Simulation summary

According to r²SCAN, FeCuOSe in P3m1 (remark: not the ground state) has a calculated band gap of 0.00 eV.

At the GFN1-xTB (tight binding) level, Ge3C2 in Cm (+0.75% biaxial strain in the (001) plane) (remark: doubtful: it relaxed to a cell whose proportions differ from the given one's by over 8%) shows a calculated band gap of 0.00 eV.

When HfSiO4 (amorphous) is measured, the band gap is 6.0 eV. According to GGA-PBEsol, hafnium orthosilicate in Pmma has a calculated band gap of 4.30 eV.

According to GFN1-xTB (tight binding), ordered WS₁.₅Se₀.₅ in Cm (+1% biaxial strain in the (100) plane) has a calculated band gap of 1.55 eV.

At the DFT-LDA level, PbSrZr2O6 in Fm-3m shows a calculated band gap of 2.90 eV.

At the DFT-LDA level, GeSiO4 in Ima2 shows a calculated band gap of 4.12 eV.

At the r²SCAN level, a 2D sheet of manganese bromide (+1.5% biaxial strain in its plane) shows a calculated band gap of 2.78 eV.

According to PBE+D3(BJ), barium antimonate in P3̄1m (+1.6% biaxial strain in the (0001) plane, other dimensions held) has a calculated band gap of 2.68 eV.

According to HSE06@PBE, H₃TeCCl₃ in P2₁/c has a calculated band gap of 4.01 eV.

At the GW (G0W0@PBEsol) level, ordered MgSn₀.₅Ge₀.₅O₃ in R3 (+2% biaxial strain in the (11-20) plane) shows a calculated band gap of 3.65 eV.

At the WC level, CuPt₃ in Pmmm (+2.4% uniaxial strain along [001]) shows a calculated band gap of 0.00 eV.

Measurements on unstrained Cu2ZnSnSe4 (tetragonal, I-4) find a band gap of 1.0 eV. According to GGA-PBE, CZTSe in I4̄2m (-2.4% biaxial strain in the (110) plane, other dimensions held) has a calculated band gap of 0.00 eV.